Simulation summary

Task: estimate the HSE06 ΔSCF on r²SCAN+rVV10 geometries result for a Cl atom (in Cl2HHfO; bonded to Hf, and to Hf of the surface) of the adsorbed product of the step O-HfCl3* + H2O → O-HfCl2(OH)* + HCl (earlier: HfCl4 binds at O-H and loses Cl as HCl) on hydroxylated m-HfO$_{2}$($\bar{1}$11) slab with 2.3 singly coordinated and 2.3 bridge-bonded OH groups per nm² of surface (coverage 0.76 per nm²) (remark: its lab check passed, but had no case like this; the product may have lower forms).
Answer: chlorine 2p3/2 ionisation energy referred to the adsorbate-free surface's vacuum level after calibration against a single measured line 203.68 eV